First-principles data

Formula & Symmetry & System & Theory & Remark & Electron work function [eV] \\
\hline
GaPdSc (001) surface & Pnma, no. 62 & 7.5 Å film & DFT (r2SCAN) & - & 4.37 \\
GaCuNiRh & - & thin (110)-oriented layer, about 8 Å thick & hybrid DFT (HSE06) & doubtful & 4.90 \\
Sb5Se5S2 & C2/m & (100) surface, 19.7 Å film & DFT-PBEsol & - & 4.45 \\
YZrBi & I4/mmm & (100) surface, 4.3 Å film & hybrid DFT (HSE06) & - & 3.61 \\
Sn$_{2}$Te$_{5}$ (010) surface & C2/m, no. 12 & 10.7 Å film & DFT-PBEsol & doubtful & 4.30 \\
NiHf$_{2}$C (001) surface & Cmcm, no. 63 & 10.1 Å film & DFT (r2SCAN) & - & 3.70 \\
Pd$_{2}$SrSi$_{2}$ & - & thin (100)-oriented layer, about 8 Å thick, with Zn for the outermost Pd & DFT (r2SCAN) & - & 3.81 \\
Pt$_{2}$FeTa (100) surface & I4/mmm, no. 139 & 3.8 Å film & DFT-PBEsol & - & 4.89 \\